{"compound": "AgPdAl₂", "space_group": "Fm3̄m, cubic", "method": "PET-OMat-S (machine-learned potential)", "ΔHf [eV atom⁻¹]": -0.4}
{"compound": "PtCdPb", "space_group": "P4/nmm, tetragonal", "system": "(100) surface plane, 11.8 Å slab", "method": "SevenNet-l3i5 (machine-learned potential)", "surface formation energy [J m⁻²]": 0.5}
{"compound": "IrNiSi₂", "space_group": "Pmm2, orthorhombic", "method": "DFT (PBEsol)", "ΔHf [eV atom⁻¹]": -0.6}
{"compound": "K₂Cu₂Cl₃Br₃", "space_group": "Cm, monoclinic", "method": "DFT (PBE)", "calculated energy gap [eV]": 0.0}
{"compound": "In", "space_group": "I4/mmm", "system": "(110) surface, 21.9 Å film", "method": "DFT (PBE)", "surface formation energy [J m⁻²]": 0.4, "measured": "In (I4/mmm): mean surface energy = 0.674 J/m² (high temperature, near melting point)"}
{"compound": "AlSb", "space_group": "F4̄3m, cubic", "method": "vdW-DF-C09", "calculated energy gap [eV]": 1.3, "measured": "band gap = 1.63 eV (300 K, bulk)"}
{"compound": "HfZr₃V₂Re₆", "space_group": "P3m1, trigonal", "method": "TPSS", "remark": "doubtful: it includes the strain energy of another functional's geometry", "alloy formation enthalpy from the P63/mmc parent compounds Hf₂VRe₃ and Zr₂VRe₃ [meV/atom]": 0.137}
{"compound": "Fe₄Co₃Ni", "space_group": "P4/mmm, tetragonal", "method": "DFT (PBE)", "lattice parameter along the a axis [Å]": 2.858, "cell parameter along the c axis [Å]": 11.27}